{"formula": "the aqueous oxidation of the Ge-Si bond of GeH2(SiH3)-SiH3 (a cluster model of SiGe) by H2O2", "case": "4 further explicit waters, etchant at 1 mol/L, multistep oxidation", "xc": "ωB97M-V/SMD//B3LYP-D4", "remark": "this method missed its lab check; the change with temperature is unreliable; ωB97M-V's barriers for Ge and SiGe are far above those from measured etch rates", "Gibbs energy barrier at 80 °C (largest rise from the reactants or any minimum reached first) [kJ/mol]": 130.5, "log10 of the Eyring rate per bond in s⁻¹ (80 °C, 1 mol/L of etchant)": -6.4}
{"formula": "F⁻-induced Sc–N bond scission in the ScN model cluster Sc(OH)F(H2O)-NHSc(OH)2(H2O) in water", "case": "3 further explicit waters, etchant at 1 mol/L, a path on which the metal first binds the new group", "xc": "ωB97M-V/SMD//B3LYP-D4", "remark": "this method missed its lab check; the change with temperature is unreliable; the metal has fewer neighbors than in many solids, so may react far more easily than its film; the metal may hold too few waters; ωB97M-V's barriers on metals are below measured ones; forms with a further bridge, which can be much lower, were left out", "Gibbs energy barrier at 80 °C (largest rise from the reactants or any minimum reached first) [kJ/mol]": 46.1, "log10 of the Eyring rate per bond in s⁻¹ (80 °C, 1 mol/L of etchant)": 6.0}
{"formula": "H2F3⁻-induced splitting of the Si–N bond of the water-solvated silicon nitride cluster Si(NH2)(OH)2-NHSiH3", "case": "3 further explicit waters, etchant at 1 mol/L, associative path", "xc": "ωB97M-V/SMD//B3LYP-D4", "remark": "this method missed its lab check; the change with temperature is unreliable; probably overstates the barrier, as another protonated group would leave first; ωB97M-V's Si-N barriers are far below those from measured etch rates", "Gibbs energy barrier at 80 °C (largest rise from the reactants or any minimum reached first) [kJ/mol]": 41.5, "log10 of the Eyring rate per bond in s⁻¹ (80 °C, 1 mol/L of etchant)": 6.7}
{"formula": "the aqueous cleavage of the Si-Si bond of Si(OH)3-SiH2SiH3 (a cluster model of silicon) by HF", "case": "3 further explicit waters, etchant at 1 mol/L, associative path", "xc": "ωB97M-V/SMD//B3LYP-D4", "remark": "this method missed its lab check; the change with temperature is unreliable", "Gibbs energy barrier at 80 °C (largest rise from the reactants or any minimum reached first) [kJ/mol]": 75.1, "log10 of the Eyring rate per bond in s⁻¹ (80 °C, 1 mol/L of etchant)": 1.8}
{"formula": "aqueous cleavage of the Ti-N bond of Ti(OOH)(OH)2-NHTi(OH)3 (a cluster model of titanium nitride in peroxide) by HO2⁻ (keeping its O-O bond)", "case": "3 further explicit waters, etchant at 1 mol/L, a path on which the metal first binds the new group", "xc": "ωB97M-V/SMD//B3LYP-D4", "remark": "this method missed its lab check; the change with temperature is unreliable; the metal has fewer neighbors than in many solids, so may react far more easily than its film; the metal may hold too few waters; ωB97M-V's barriers on metals are below measured ones; forms with a further bridge, which can be much lower, were left out", "Gibbs energy barrier at 80 °C (largest rise from the reactants or any minimum reached first) [kJ/mol]": 34.9, "log10 of the Eyring rate per bond in s⁻¹ (80 °C, 1 mol/L of etchant)": 7.7}
{"formula": "the aqueous cleavage of the Si-O bond of Si(OSiH3)2(OH)-OH (a cluster model of SiO2) by HF with H3PO4", "case": "3 further explicit waters, etchant at 1 mol/L, its parts already together, associative path", "xc": "ωB97M-V/SMD//B3LYP-D4", "remark": "this method missed its lab check; the change with temperature is unreliable", "Gibbs energy barrier at 80 °C (largest rise from the reactants or any minimum reached first) [kJ/mol]": 72.6, "log10 of the Eyring rate per bond in s⁻¹ (80 °C, 1 mol/L of preassociated etchant)": 2.1, "Gibbs energy barrier at 160 °C (largest rise from the reactants or any minimum reached first) [kJ/mol]": 91.6, "log10 of the Eyring rate per bond in s⁻¹ (160 °C, 1 mol/L of preassociated etchant)": 1.9}
{"formula": "water-induced splitting of the Si–N linkage of SiF3-N(SiH3)2 (a molecular model of silicon nitride) in aqueous media", "case": "4 further explicit waters, in pure water, associative path", "xc": "ωB97M-V/SMD//B3LYP-D4", "remark": "this method missed its lab check; the change with temperature is unreliable; ωB97M-V's Si-N barriers are far below those from measured etch rates", "Gibbs energy barrier at 80 °C (largest rise from the reactants or any minimum reached first) [kJ/mol]": 43.7, "log10 of the Eyring rate per bond in s⁻¹ (80 °C, in pure water)": 6.4, "Gibbs energy barrier at 160 °C (largest rise from the reactants or any minimum reached first) [kJ/mol]": 61.0, "log10 of the Eyring rate per bond in s⁻¹ (160 °C, in pure water)": 5.6}